Computed values

| Compound | Symmetry | Case | Functional | Result |
|---|---|---|---|---|
| PtCu2Al | Pmm2 | - | optB88-vdW | formation energy -0.44 eV/atom |
| BCuSe2 | No. 12 | - | PBEsol | volume 17.7 Å³/atom |
| Al2Co | No. 225 | - | LDA | formation energy -0.35 eV/atom |
| Au4Mg3Y | No. 123 | lattice fixed to that of Mg3YPd4 | r2SCAN | density of states within about 0.2 eV of the Fermi level 0.376 states/eV per atom |